Relaxed structures from a DFT study of In on P's site near the interface of pseudomorphic In0.5Ga0.5As on InP(001)

They can include metastable forms and reference structures, such as a clean host or a free molecule. Learned potentials proposed many of the starting structures, and made any amorphous part.

A periodic cell (As112Ga48In145P79, charge +1, net moment 3 μB), relaxed in HSE06:
384
Lattice="11.8138 11.8138 0 -11.8138 11.8138 0 0 0 35.5036" pbc="T T T"
As -1.539 1.567 0.756
As 1.534 4.337 0.756
As -7.449 7.472 0.761
As -1.537 7.475 0.757
As 4.372 7.477 0.758
As -4.374 10.246 0.757
As 1.535 10.247 0.758
As 7.443 10.249 0.756
As -7.442 13.381 0.757
As -1.536 13.385 0.758
As 4.374 13.385 0.757
As 7.439 16.15 0.756
As -4.371 16.152 0.757
As 1.538 16.16 0.761
As -1.529 19.293 0.761
As 1.531 22.053 0.761
In -0.001 0 2.191
Ga 2.953 2.952 2.242
In -5.908 5.906 2.191
In -0.001 5.907 2.192
In 5.907 5.907 2.192
Ga -2.956 8.861 2.242
Ga 2.952 8.86 2.243
Ga 8.86 8.861 2.24
In -5.907 11.814 2.194
In -0.001 11.816 2.192
In 5.907 11.815 2.192
Ga -2.955 14.767 2.243
Ga 2.954 14.769 2.241
Ga 8.859 14.766 2.241
In 0.002 17.725 2.198
Ga 2.95 20.671 2.246
As -1.599 4.453 3.679
As 4.308 4.454 3.68
As -4.311 7.36 3.68
As 1.595 7.36 3.682
As -7.506 10.36 3.68
As -1.599 10.361 3.68
As 4.308 10.362 3.68
As 10.215 10.361 3.68
As -10.218 13.267 3.68
As -4.311 13.268 3.682
As 1.597 13.269 3.68
As 7.503 13.268 3.682
As -1.598 16.269 3.68
As 4.309 16.268 3.682
As -4.311 19.176 3.68
As 1.597 19.175 3.689
In -0.002 2.953 5.126
In -5.908 8.86 5.126
In -0.002 8.861 5.127
In 5.905 8.861 5.127
In -5.909 14.768 5.127
In -0.001 14.768 5.126
In 5.906 14.767 5.128
In -0.003 20.676 5.129
Ga -2.955 5.907 5.169
Ga 2.951 5.906 5.17
Ga -8.862 11.813 5.168
Ga -2.955 11.814 5.169
Ga 2.952 11.815 5.169
Ga 8.859 11.814 5.169
Ga -2.955 17.721 5.168
Ga 2.954 17.72 5.172
As -4.323 4.422 6.614
As 1.582 4.421 6.614
As -1.586 7.391 6.614
As 4.32 7.392 6.614
As -10.231 10.33 6.615
As -4.324 10.329 6.613
As 1.583 10.33 6.614
As 7.489 10.33 6.614
As -7.493 13.298 6.614
As -1.586 13.299 6.613
As 4.321 13.299 6.614
As 10.228 13.298 6.614
As -4.325 16.237 6.613
As 1.583 16.236 6.615
As -1.587 19.205 6.615
As 4.323 19.205 6.615
In -0.002 0 8.082
Ga -2.955 2.953 8.082
Ga 2.951 2.952 8.082
In -5.907 5.907 8.082
In -0.002 5.907 8.082
In 5.905 5.907 8.081
Ga -8.861 8.86 8.082
Ga -2.955 8.861 8.081
Ga 2.952 8.861 8.082
Ga 8.857 8.861 8.082
In -5.908 11.814 8.081
In -0.001 11.815 8.081
In 5.905 11.814 8.082
Ga -2.955 14.768 8.081
Ga 2.952 14.768 8.082
In -0.002 17.721 8.082
As -1.593 4.43 9.549
As 4.313 4.43 9.547
As -4.315 7.384 9.548
As 1.59 7.384 9.548
As -7.499 10.337 9.548
As -1.593 10.338 9.547
As 4.313 10.338 9.549
As 10.22 10.337 9.548
As -10.224 13.29 9.548
As -4.317 13.291 9.547
As 1.59 13.291 9.547
As 7.497 13.29 9.549
As -1.594 16.245 9.548
As 4.314 16.245 9.548
As -4.318 19.198 9.548
As 1.59 19.198 9.548
In -0.002 2.953 11.015
Ga -2.955 5.907 11.014
Ga 2.952 5.907 11.014
In -5.907 8.861 11.014
In -0.002 8.861 11.014
In 5.904 8.86 11.014
Ga -8.862 11.814 11.014
Ga -2.955 11.815 11.013
Ga 2.951 11.815 11.014
Ga 8.858 11.813 11.015
In -5.909 14.768 11.014
In -0.002 14.768 11.013
In 5.905 14.768 11.014
Ga -2.956 17.721 11.013
Ga 2.952 17.722 11.014
In -0.002 20.674 11.014
As -4.324 4.438 12.482
As 1.583 4.437 12.482
As -1.586 7.376 12.482
As 4.32 7.376 12.482
As -10.231 10.345 12.481
As -4.323 10.346 12.482
As 1.582 10.346 12.482
As 7.489 10.344 12.482
As -7.492 13.283 12.481
As -1.586 13.284 12.482
As 4.321 13.284 12.482
As 10.228 13.282 12.482
As -4.325 16.252 12.482
As 1.583 16.252 12.48
As -1.587 19.19 12.481
As 4.323 19.19 12.48
Ga -2.955 2.954 13.926
Ga 2.952 2.953 13.927
Ga -8.86 8.862 13.924
Ga -2.954 8.861 13.927
Ga 2.952 8.861 13.926
Ga 8.859 8.86 13.928
Ga -2.955 14.768 13.926
Ga 2.952 14.769 13.927
In -0.001 0 13.97
In -5.908 5.908 13.97
In -0.002 5.907 13.968
In 5.905 5.907 13.969
In -5.907 11.815 13.968
In -0.002 11.815 13.969
In 5.905 11.814 13.968
In -0.003 17.719 13.966
As -1.599 4.407 15.415
As 4.309 4.406 15.415
As -4.311 7.408 15.415
As 1.596 7.407 15.414
As -7.504 10.314 15.414
As -1.598 10.315 15.416
As 4.308 10.314 15.415
As 10.216 10.313 15.415
As -10.216 13.313 15.416
As -4.31 13.314 15.414
As 1.596 13.315 15.415
As 7.503 13.313 15.413
As -1.599 16.22 15.415
As 4.308 16.222 15.415
As -4.31 19.219 15.416
As 1.597 19.22 15.407
Ga 2.95 17.724 16.849
In -0.001 2.952 16.903
Ga -2.956 5.907 16.853
Ga 2.952 5.907 16.852
In -5.908 8.862 16.905
In 0 8.861 16.904
In 5.907 8.861 16.903
Ga -8.86 11.813 16.855
Ga -2.955 11.816 16.855
Ga 2.953 11.816 16.854
Ga 8.859 11.814 16.852
In -5.906 14.766 16.903
In -0.001 14.769 16.905
In 5.907 14.767 16.901
Ga -2.953 17.72 16.855
In 0.003 20.671 16.898
As -4.374 4.522 18.338
As 1.535 4.521 18.337
As -1.537 7.293 18.339
As 4.372 7.291 18.338
As -10.276 10.422 18.334
As -4.374 10.432 18.34
As 1.534 10.431 18.339
As 7.443 10.429 18.338
As -7.439 13.197 18.339
As -1.538 13.202 18.34
As 4.372 13.201 18.338
As 10.278 13.197 18.338
As -4.37 16.332 18.339
As 1.531 16.343 18.335
As -1.528 19.103 18.335
As 4.365 19.11 18.334
In -0.005 5.902 19.933
In -8.861 8.86 19.897
In -2.955 8.864 19.888
In 2.958 8.865 19.886
In -5.907 11.815 19.944
In -0.003 11.816 19.936
In 5.91 11.818 19.936
In -8.858 14.766 19.887
In -2.953 14.768 19.898
In 2.956 14.781 19.881
In 8.856 14.764 19.888
In -5.906 17.718 19.935
In 0.001 17.723 19.945
In 5.894 17.719 19.928
In -2.941 20.677 19.881
In -0.002 23.615 19.928
P 1.478 1.479 21.376
P -1.474 4.405 21.391
P -4.456 7.413 21.376
P 1.471 7.405 21.384
P 7.397 7.398 21.376
P -7.378 10.316 21.397
P -1.474 10.319 21.394
P 4.439 10.319 21.392
P -4.436 13.312 21.399
P 1.463 13.333 21.376
P 7.378 13.312 21.397
P -7.375 16.22 21.393
P -1.47 16.224 21.397
P 4.434 16.226 21.395
P 1.472 19.219 21.399
P -1.468 22.127 21.395
In -2.993 5.898 22.811
In 2.95 5.91 22.828
In 8.863 11.811 22.845
In 2.963 11.854 22.811
In -0.009 2.914 22.851
In -5.913 8.86 22.889
In 0.004 8.857 22.867
In 5.946 8.87 22.851
In -8.861 11.808 22.852
In -2.954 11.815 22.853
In -5.906 14.767 22.89
In 0.002 14.774 22.889
In 5.905 14.77 22.883
In -2.947 17.723 22.852
In 2.953 17.723 22.853
In 0.002 20.673 22.89
P -4.429 4.438 24.346
P 1.496 4.393 24.303
P -1.527 7.391 24.302
P 4.47 7.363 24.303
P -10.331 10.342 24.349
P -4.427 10.344 24.344
P 7.395 10.345 24.346
P 1.468 10.391 24.301
P -7.389 13.281 24.344
P -1.481 13.287 24.344
P 4.425 13.288 24.346
P 10.332 13.278 24.346
P -4.422 16.252 24.344
P 1.482 16.254 24.349
P -1.479 19.191 24.349
P 4.423 19.191 24.349
In -0.169 5.739 25.648
In 3.123 9.031 25.646
In -2.975 8.856 25.826
In -5.913 11.808 25.819
In 0.005 11.836 25.827
In 5.934 11.841 25.81
In -8.865 14.745 25.826
In 8.834 14.741 25.81
In -2.947 14.774 25.819
In 2.957 14.776 25.819
In -5.885 17.726 25.827
In 0.003 17.724 25.824
In 5.899 17.718 25.82
In -2.944 20.677 25.819
In 2.952 20.673 25.823
In -0.002 23.619 25.82
P -1.513 4.393 27.315
P -4.443 7.384 27.3
In 1.477 7.384 27.296
P -7.383 10.336 27.298
P -1.513 10.375 27.284
P 4.47 10.376 27.315
P -10.338 13.278 27.3
P -4.431 13.291 27.283
P 1.476 13.303 27.3
P 7.383 13.291 27.316
P -7.344 16.206 27.284
P -1.473 16.246 27.298
P 4.43 16.246 27.301
P -4.419 19.198 27.3
P 1.476 19.198 27.3
P -1.474 22.15 27.302
In 0.005 2.932 28.772
In -2.975 5.912 28.773
In -5.915 8.864 28.78
In 5.929 8.855 28.772
In -8.857 11.806 28.781
In -2.979 11.841 28.789
In 2.949 11.836 28.773
In 8.866 11.808 28.781
In -5.88 14.741 28.788
In -0.002 14.776 28.78
In 5.901 14.773 28.78
In -2.944 17.718 28.78
In 2.952 17.723 28.776
In 0.003 20.672 28.775
In -0.167 9.027 28.948
In 3.121 5.739 28.951
P -1.481 1.481 30.255
P 1.468 4.378 30.297
P -7.391 7.391 30.251
P -1.527 7.378 30.297
P 4.469 7.405 30.296
P -4.429 10.331 30.253
P 7.391 10.33 30.255
P 1.496 10.374 30.296
P -7.388 13.293 30.253
P -1.483 13.304 30.253
P 4.425 13.3 30.255
P -4.419 16.236 30.253
P 1.483 16.24 30.251
P 7.386 16.238 30.255
P -1.479 19.205 30.251
P 1.482 22.142 30.251
In -2.954 2.953 31.746
In 0.003 5.911 31.732
In -8.861 8.859 31.746
In -5.909 11.812 31.717
In 5.908 11.815 31.709
In -0.01 11.853 31.748
In 2.952 14.773 31.747
In -5.868 17.711 31.748
In 0.002 17.722 31.709
In 5.901 17.722 31.71
In -2.948 20.673 31.747
In 0.001 23.622 31.71
In -2.992 8.87 31.787
In 2.951 8.858 31.771
In -8.851 14.728 31.787
In -2.951 14.77 31.755
P -1.474 4.449 33.205
P 4.439 4.449 33.207
P -4.456 7.355 33.223
P 1.471 7.363 33.215
P -7.381 10.356 33.204
P -1.475 10.362 33.208
P 4.439 10.362 33.207
P 10.343 10.358 33.202
P -10.351 13.249 33.223
P -4.436 13.27 33.202
P 1.478 13.289 33.223
P 7.378 13.27 33.2
P -1.468 16.269 33.204
P 4.435 16.266 33.203
P -4.417 19.184 33.223
P 1.471 19.177 33.201
In -0.004 2.952 34.663
In -2.955 5.904 34.711
In 2.958 5.903 34.713
In -5.92 8.863 34.67
In -0.005 8.866 34.666
In 5.908 8.863 34.664
In -8.858 11.801 34.718
In -2.958 11.818 34.711
In 2.956 11.816 34.712
In 8.86 11.814 34.702
In -5.904 14.764 34.663
In -0.002 14.78 34.67
In 5.906 14.767 34.655
In -2.942 17.719 34.718
In 2.952 17.722 34.702
In 0.001 20.673 34.655

A periodic cell (As112Ga48In145P79, net moment 2 μB), relaxed in HSE06:
384
Lattice="11.8138 11.8138 0 -11.8138 11.8138 0 0 0 35.5036" pbc="T T T"
As -1.542 1.557 0.76
As 1.535 4.329 0.755
As -7.45 7.465 0.765
As -1.536 7.469 0.754
As 4.373 7.469 0.752
As -4.372 10.24 0.757
As 1.536 10.24 0.753
As 7.442 10.241 0.757
As -7.439 13.37 0.761
As -1.533 13.379 0.758
As 4.372 13.378 0.756
As -4.365 16.145 0.762
As 7.435 16.14 0.76
As 1.538 16.153 0.762
As -1.528 19.285 0.766
As 1.528 22.033 0.774
In 0.001 5.9 2.185
Ga -2.953 8.855 2.238
Ga 2.955 8.854 2.235
In -5.904 11.806 2.195
In 0.002 11.809 2.187
In 5.908 11.81 2.188
Ga -8.859 14.759 2.238
Ga -2.95 14.762 2.244
Ga 2.955 14.763 2.24
Ga 8.857 14.758 2.242
In -5.905 17.716 2.187
In 0.005 17.718 2.198
In 5.905 17.713 2.192
Ga -2.953 20.671 2.24
In -0.002 23.62 2.191
Ga 2.949 20.658 2.255
As -1.598 4.449 3.678
As 4.31 4.449 3.678
As -4.31 7.355 3.68
As 1.597 7.356 3.677
As -7.504 10.354 3.684
As -1.596 10.357 3.679
As 4.309 10.356 3.678
As 10.215 10.356 3.685
As -10.217 13.261 3.68
As -4.307 13.262 3.684
As 1.598 13.263 3.68
As 7.502 13.261 3.685
As -1.595 16.263 3.685
As 4.309 16.262 3.686
As -4.31 19.17 3.68
As 1.597 19.165 3.698
In 0 2.95 5.123
In -5.905 8.855 5.127
In 0.002 8.857 5.123
In 5.907 8.858 5.124
In -5.906 14.765 5.124
In 0.002 14.763 5.127
In 5.907 14.763 5.129
In -0.002 20.672 5.132
Ga -2.952 5.903 5.166
Ga 2.954 5.904 5.164
Ga -8.86 11.81 5.168
Ga -2.951 11.809 5.169
Ga 2.955 11.81 5.167
Ga 8.859 11.81 5.171
Ga -2.953 17.718 5.168
Ga 2.956 17.713 5.177
As -4.322 4.42 6.615
As 1.584 4.421 6.611
As -1.583 7.389 6.612
As 4.322 7.39 6.612
As -10.229 10.328 6.616
As -4.321 10.326 6.614
As 1.584 10.326 6.613
As 7.489 10.326 6.615
As -7.491 13.297 6.613
As -1.583 13.295 6.615
As 4.322 13.295 6.616
As 10.229 13.297 6.614
As -4.323 16.234 6.614
As 1.584 16.23 6.62
As -1.586 19.203 6.617
As 4.325 19.202 6.618
In 0 0.001 8.082
Ga -2.952 2.953 8.082
Ga 2.954 2.954 8.079
In -5.904 5.905 8.084
In 0.002 5.906 8.08
In 5.906 5.907 8.08
Ga -8.859 8.86 8.083
Ga -2.951 8.859 8.081
Ga 2.954 8.859 8.081
Ga 8.859 8.859 8.083
In -5.905 11.814 8.079
In 0.002 11.811 8.081
In 5.907 11.812 8.083
Ga -2.953 14.766 8.081
Ga 2.955 14.763 8.085
In 0 17.719 8.083
As -1.591 4.431 9.548
As 4.314 4.432 9.547
As -4.312 7.384 9.548
As 1.592 7.384 9.548
As -7.497 10.339 9.547
As -1.591 10.336 9.549
As 4.314 10.336 9.549
As 10.221 10.338 9.548
As -10.222 13.294 9.546
As -4.315 13.291 9.548
As 7.499 13.291 9.549
As -1.593 16.243 9.549
As 4.317 16.243 9.549
As -4.318 19.198 9.548
As 1.592 19.198 9.548
As 1.592 13.288 9.55
In 0.002 2.957 11.015
Ga -2.951 5.909 11.015
Ga 2.954 5.909 11.015
In -5.904 8.863 11.013
In 0.002 8.862 11.017
In 5.906 8.861 11.017
Ga -8.859 11.818 11.011
Ga -2.952 11.815 11.014
Ga 2.954 11.814 11.017
Ga 8.861 11.816 11.015
In -5.907 14.77 11.013
In 0 14.767 11.015
In 5.909 14.768 11.017
Ga -2.955 17.722 11.013
Ga 2.955 17.722 11.014
In 0 20.676 11.014
As -4.321 4.442 12.482
As 1.585 4.442 12.484
As -1.583 7.378 12.484
As 4.322 7.378 12.484
As -4.322 10.348 12.482
As 1.584 10.347 12.485
As 7.491 10.348 12.482
As -10.23 10.351 12.476
As -7.492 13.287 12.481
As -1.584 13.284 12.482
As 4.323 13.284 12.483
As 10.231 13.286 12.481
As -4.324 16.255 12.481
As 1.585 16.253 12.48
As -1.586 19.193 12.479
As 4.325 19.193 12.478
Ga -2.951 2.959 13.928
Ga 2.955 2.958 13.93
Ga -8.858 8.869 13.919
Ga -2.952 8.865 13.93
Ga 2.954 8.864 13.932
Ga 8.861 8.864 13.928
Ga -2.954 14.771 13.926
Ga 2.954 14.772 13.928
In 0.003 0.005 13.969
In -5.905 5.913 13.969
In 0.002 5.911 13.974
In 5.907 5.91 13.973
In -5.907 11.819 13.967
In 0 11.818 13.973
In 5.908 11.817 13.972
In -0.002 17.723 13.965
As -1.596 4.411 15.418
As 4.309 4.412 15.418
As -4.309 7.413 15.417
As 1.597 7.412 15.42
As -7.505 10.32 15.411
As -1.598 10.319 15.419
As 4.31 10.319 15.419
As 10.219 10.318 15.412
As -10.216 13.319 15.416
As -4.312 13.32 15.412
As 1.597 13.32 15.417
As 7.507 13.32 15.412
As -1.599 16.226 15.411
As 4.31 16.228 15.412
As -4.31 19.226 15.416
As 1.597 19.231 15.399
Ga 2.95 17.737 16.842
In 0.003 2.959 16.909
Ga -2.952 5.913 16.858
Ga 2.955 5.914 16.861
In -5.909 8.869 16.904
In 0.001 8.868 16.911
In 5.909 8.866 16.91
Ga -8.858 11.819 16.856
Ga -2.957 11.823 16.855
Ga 2.955 11.823 16.858
Ga 8.864 11.82 16.852
In -5.906 14.772 16.908
In -0.002 14.775 16.905
In 5.91 14.775 16.901
Ga -2.953 17.725 16.856
In 0.005 20.677 16.898
As -4.371 4.528 18.339
As 1.536 4.528 18.343
As -1.536 7.299 18.343
As 4.373 7.299 18.344
As -10.275 10.428 18.334
As -4.379 10.441 18.336
As 1.535 10.439 18.342
As 7.449 10.437 18.335
As -7.441 13.204 18.341
As -1.542 13.211 18.336
As 4.375 13.212 18.336
As 10.281 13.203 18.339
As -4.372 16.341 18.339
As 1.528 16.363 18.322
As -1.527 19.11 18.331
As 4.364 19.117 18.331
In -2.951 2.959 19.893
In 2.958 2.961 19.897
In 0.001 5.915 19.945
In 5.909 5.912 19.944
In -8.862 8.865 19.901
In -2.958 8.874 19.888
In 2.959 8.876 19.898
In -5.91 11.821 19.949
In -0.004 11.83 19.937
In 5.917 11.828 19.933
In -2.957 14.775 19.901
In 2.957 14.806 19.866
In -0.004 17.729 19.947
In 5.896 17.729 19.929
In -2.939 20.682 19.883
In 0.002 23.623 19.935
P 1.46 13.37 21.348
P 1.479 1.487 21.381
P -1.469 4.413 21.394
P -4.456 7.421 21.374
P 1.473 7.416 21.392
P 7.398 7.411 21.374
P -7.38 10.322 21.4
P -1.481 10.332 21.384
P 4.447 10.336 21.384
P -4.442 13.322 21.401
P 7.384 13.321 21.396
P -7.377 16.23 21.397
P -1.479 16.235 21.399
P 4.437 16.235 21.392
P 1.47 19.224 21.399
P -1.466 22.133 21.395
In -2.983 5.914 22.816
In 2.967 11.895 22.778
In 0.002 2.932 22.865
In 2.967 5.933 22.851
In -5.911 8.866 22.893
In 0.006 8.886 22.87
In 5.937 8.873 22.859
In -8.861 11.816 22.862
In -2.957 11.824 22.855
In 8.866 11.819 22.851
In -5.911 14.776 22.899
In -0.005 14.782 22.888
In 5.913 14.782 22.886
In -2.963 17.729 22.86
In 2.953 17.726 22.855
In -0.002 20.677 22.896
P 1.468 10.464 24.233
P -4.418 4.446 24.346
P 1.505 4.407 24.313
P -1.52 7.402 24.296
P 4.456 7.409 24.309
P -4.426 10.349 24.347
P 7.396 10.354 24.342
P -1.493 13.303 24.345
P 4.433 13.301 24.337
P 10.337 13.286 24.348
P 1.48 16.258 24.348
P -10.333 10.345 24.352
P -7.393 13.289 24.353
P -4.444 16.27 24.358
P -1.485 19.194 24.351
P 4.425 19.194 24.35
In -0.141 5.779 25.673
In 2.96 9.004 25.658
In -5.909 5.907 25.822
In 5.877 5.924 25.837
In -8.861 8.861 25.827
In -2.964 8.861 25.826
In 8.853 8.863 25.824
In -5.911 11.815 25.823
In 0.005 11.838 25.808
In 5.92 11.832 25.816
In 11.811 11.812 25.828
In 8.845 14.75 25.821
In -8.852 14.769 25.849
In -2.965 14.783 25.82
In 2.956 14.773 25.816
In -0.004 17.724 25.825
P -1.498 4.397 27.316
P -4.435 7.384 27.3
In 1.537 7.385 27.3
P 7.377 7.384 27.3
P -7.381 10.337 27.302
P 10.334 10.335 27.3
P -1.497 10.37 27.285
P 4.446 10.358 27.269
P -10.338 13.283 27.305
P -4.431 13.291 27.293
P 1.476 13.299 27.295
P 7.382 13.291 27.307
P -7.368 16.224 27.33
P -1.48 16.247 27.3
P 4.432 16.245 27.299
P 1.474 19.198 27.3
In 0.005 2.93 28.792
In -2.964 5.907 28.774
In 5.877 8.845 28.761
In -5.909 8.861 28.778
In -8.858 11.809 28.784
In -2.969 11.832 28.779
In 2.961 11.813 28.751
In 8.849 11.799 28.78
In -5.894 14.75 28.784
In -0.003 14.77 28.772
In 5.903 14.766 28.777
In -2.961 17.719 28.776
In 2.952 17.72 28.773
In -0.004 20.672 28.775
In 2.961 5.764 28.942
In -0.141 8.987 28.929
P -7.389 7.388 30.25
P 7.37 10.312 30.242
P 4.421 13.293 30.247
P 1.481 16.236 30.248
P -1.485 19.202 30.249
P -1.521 7.366 30.305
P 4.455 7.361 30.29
P -4.419 10.322 30.254
P 1.504 10.361 30.287
P -7.381 13.282 30.263
P -1.477 13.296 30.253
P 10.321 13.279 30.256
P -4.418 16.228 30.258
P 7.387 16.232 30.253
P 1.48 22.138 30.252
P 1.467 4.305 30.366
In 0.005 5.882 31.731
In 2.966 8.835 31.749
In 8.851 8.853 31.74
In -5.902 11.8 31.714
In 0.002 11.836 31.735
In 5.903 11.805 31.701
In -2.948 14.763 31.749
In 2.953 14.765 31.738
In 8.857 14.758 31.745
In -5.877 17.709 31.74
In -0.002 17.719 31.704
In 5.903 17.715 31.707
In 2.953 20.669 31.745
In -0.005 23.614 31.712
In -2.985 8.854 31.785
In -8.847 14.687 31.821
P -1.482 4.436 33.216
P -4.457 7.346 33.227
P 1.473 7.352 33.208
P -7.377 10.347 33.208
P 10.335 10.346 33.201
P -1.47 10.355 33.206
P 4.436 10.352 33.203
P -4.43 13.261 33.204
P 1.479 13.281 33.219
P 7.372 13.26 33.199
P -7.367 16.246 33.216
P -1.466 16.263 33.205
P 4.433 16.26 33.2
P -4.417 19.171 33.225
P 1.47 19.171 33.201
P -10.354 13.212 33.251
In -0.005 2.938 34.663
In -2.959 5.894 34.712
In 2.959 5.892 34.703
In -5.918 8.853 34.671
In 0.001 8.853 34.655
In 5.909 8.856 34.656
In -8.857 11.776 34.734
In -2.951 11.809 34.707
In 2.958 11.807 34.703
In 8.856 11.807 34.699
In -5.897 14.754 34.666
In 0.001 14.773 34.665
In 5.904 14.76 34.651
In -2.939 17.713 34.716
In 2.952 17.716 34.7
In -0.004 20.666 34.653
